DFT results

[DFT (PBEsol)] Fe1 Hf1 Si1 (space group Pnma, orthorhombic) (remark: without LO-TO splitting): highest phonon wavenumber at q = 0 (without LO–TO splitting) = 431 1/cm
[hybrid DFT (HSE06)] Al2 N1 P1 (space group P4̄m2, tetragonal): calculated bandgap = 0.00 eV